Computed values

Task: estimate the PET-MAD-S 1.6+D3(BJ) (machine-learned potential) result for Bi1 Br1 Po1 (space group P3m1, trigonal) (+3% axial strain in the [11-20] direction).
Answer: atomic volume 35.5 Å^3/atom

Task: estimate the DFT-LDA result for IrCu4Al5 (space group C2/m).
Answer: atomic volume 13.6 Å^3/atom

Q: What does r2SCAN meta-GGA give for BaCa3Sn2Sb4 (space group C2) (at 4 GPa)?
A: The atomic volume is 28.9 Å^3/atom.

Q: What does HSE06+D3 give for C8H7SbSe2 (space group P21)?
A: The atomic volume is 14.6 Å^3/atom.

Q: What does HSE06 hybrid DFT give for Br6 K1 Os1 (space group R-3m, rhombohedral) (under an applied pressure of 1 GPa)?
A: The atomic volume is 34.5 Å^3/atom.

Q: What does GFN1-xTB (tight binding) give for In7 P6 Sb1 (space group Cm, monoclinic)?
A: The atomic volume is 27.5 Å^3/atom.

Q: What does DFT (PBEsol) give for Bi1 Ir1 O6 Rb1 (space group P312, trigonal) (remark: doubtful)?
A: The atomic volume is 17.9 Å^3/atom.

Task: estimate the DFT (PBEsol) result for NbMoW4CN5 (space group Pm).
Answer: atomic volume 10.2 Å^3/atom

Q: What does r2SCAN meta-GGA give for MoCr2Ge (space group Ama2)?
A: The atomic volume is 12.9 Å^3/atom.

Q: What does DFT (PBEsol) give for As2 Bi1 Sc3 (space group P6_3/mmc, hexagonal)?
A: The atomic volume is 21.8 Å^3/atom.

Task: estimate the DFT (PBEsol) result for ordered Mg0.25Zn0.75Se0.5Te0.5 (space group Cmmm, orthorhombic).
Answer: atomic volume 21.4 Å^3/atom

Q: What does DFT (PBEsol) give for Cu1 P3 Si1 Sn1 (space group Cm, monoclinic)?
A: The atomic volume is 19.8 Å^3/atom.

Q: What does DFT (PBEsol) give for Li2 O4 Rb2 Rh1 (space group C2/m, monoclinic)?
A: The atomic volume is 12.6 Å^3/atom.

Task: estimate the SG4 result for Hg3 Se4 Te2 Zn3 (space group Cm, monoclinic) (+1.6% (100) biaxial strain).
Answer: atomic volume 27.7 Å^3/atom

Task: estimate the r2SCAN meta-GGA result for Cl1 Cu1 La1 O7 Sb2 (space group P4/mmm, tetragonal).
Answer: atomic volume 14.7 Å^3/atom

Task: estimate the r2SCAN meta-GGA result for FePt2Ni8 (space group C2/m).
Answer: atomic volume 11.6 Å^3/atom

Q: What does rSCAN give for Mg3ZnO4 (space group Pmmm) (-1% biaxial strain in the (100) plane)?
A: The atomic volume is 9.2 Å^3/atom.

Task: estimate the HSE06 hybrid DFT result for Ba4 Bi3 Li1 O12 (space group Im-3m, cubic) (-1% axial strain in the [111] direction).
Answer: atomic volume 15.2 Å^3/atom

Q: What does r2SCAN meta-GGA give for Cd1 S1 Sn1 Te1 (space group Cm, monoclinic)?
A: The atomic volume is 27.7 Å^3/atom.

Task: estimate the r2SCAN meta-GGA result for Ga5Al3Sb8 (space group Amm2).
Answer: atomic volume 29.1 Å^3/atom

Q: What does DFT (PBEsol) give for Ag1 Co1 F4 (space group Cmmm, orthorhombic)?
A: The atomic volume is 13.3 Å^3/atom.

Q: What does MACE-MPA-0 (machine-learned potential) give for Co4 Mn1 Pd1 (space group P3m1, trigonal)?
A: The atomic volume is 12.1 Å^3/atom.

Q: What does r2SCAN meta-GGA give for γ′-tetracobalt nitride?
A: The atomic volume is 10.2 Å^3/atom.

Task: estimate the PET-OMat-S (machine-learned potential) result for Al3 Nb1 Ru3 Ti1 (space group Pmm2, orthorhombic).
Answer: atomic volume 15.0 Å^3/atom